DFT results

## Hf2ZrTiN4 (Pmmm), Cl substituting for N (next to 4 Hf and 2 Ti), 1 in 16
PBEsol results
ΔE_sub: 4.57 eV

## ZrO2 (P42/nmc), (100) surface, 8.9 Å film
PET-OMat-S+D3(BJ) (machine-learned potential) results
surface formation energy: 1.77 J m-2
experiment: ZrO2 (tetragonal, P42/nmc): mean surface energy 0.9 J/m² (powder, nanostructure, surface enthalpy, nanocrystalline, area from XRD crystallite size, oxide melt solution calorimetry)

## AlN (aluminum nitride), neutral N antisite on the Al site in a sheet, 32-atom cell
LDA results
work function φ: 3.18 eV

## monoclinic CoNiCu intermetallic (C2/m)
PBEsol results
total magnetic moment per atom: 0.75 μ_B/atom

## monoclinic Bi2InSbTe6 (Cm), atomically thin sheet, 1 layer
PET-OMat-S+D3(BJ) (machine-learned potential) results
formation energy: -0.12 eV per atom

## stishovite (SiO2) (P42/mnm), (001) surface, 4.0 Å film
HSE06@PBE results
IP: 8.42 eV
experiment: SiO2 (amorphous): ionisation energy 9.4 eV

## tetragonal Sc3In2N5 (scandium indium nitride) (I4/mmm), (110) facet, 4.5 Å film
PET-MAD-S 1.6 (machine-learned potential) results
surface formation energy: 1.13 J m-2

## hexagonal HfVN2 (hafnium vanadium nitride) (P-6m2), neutral vanadium vacancy, 32-atom cell
r2SCAN results
remark: doubtful: the cells may be in different spin or electronic states, so their differences needn't come from the stated change
DOS within ~0.4 eV of EF: 0.469 states/eV per atom
total spin magnetic moment of the cell: 10.78 μ_B

## trigonal InGaAlP3 (indium gallium aluminum phosphide) (P3m1), Ge at the In position, 1 in 4
PBEsol results
remark: doubtful
total spin magnetic moment of the cell: 0.000 μ_B
max. atomic spin moment ms: 0.000 μ_B

## 1T-TiSe2, atomically thin sheet, 3 layers
PBE+D3(BJ) results
mean NN distance: 2.543 Å
out-of-plane distance between the outermost atoms: 14.99 Å
average spacing between adjacent layers: 5.924 Å

## Hf3S5Se (R3)
LDA results
conduction-band effective mass: 0.54 m_0

## m-HfO2
HSE06@PBE results
computed largest energy gap near the Fermi level: 5.892 eV
computed energy gap between occupied and unoccupied states: 5.892 eV
experiment: band gap 5.7 eV (monoclinic)